First-principles data

When NaNbSeS (P-6m2) is calculated with DFT-LDA, the elastic stiffness constant C33 is 138.2 GPa, the elastic stiffness constant C44 is 44.33 GPa, the polycrystalline Poisson's ratio ν (Hill average) is 0.239, the polycrystalline longitudinal sound velocity is 5.375 km s⁻¹, the transverse wave speed cT in a polycrystalline solid is 3.146 km s⁻¹ and the Debye characteristic temperature from elastic data is 395.9 K.
When WSO2 (P4/mmm) is calculated with PET-OMAD-S (machine-learned potential), the mean atomic volume is 16.9 Å³ per atom.
We ran HSE06 hybrid DFT on the (11-20) surface of InGaAsSb (R3m) (8.8 Å film) and found that its ionization potential (IP) is 5.11 eV.
We ran PET-OMat-S+D3(BJ) (machine-learned potential) on a sheet of 2H-WSSe (P63mc) (2 layers) and found that its cleavage energy Ecl is 0.59 J/m^2.